DFT results

According to HSE06, O7RuSnSr3 (#107) has a calculated bandgap E$_g$ for a single spin orientation of 1.46 eV.
According to r2SCAN, Y$_3$IrAg$_2$ intermetallic (Cmmm) has an avg. Bader vol. (Y) of 15.9 Å3, an avg. Bader vol. (Ir) of 30.9 Å3 and an avg. Bader vol. (Ag) of 28.0 Å3.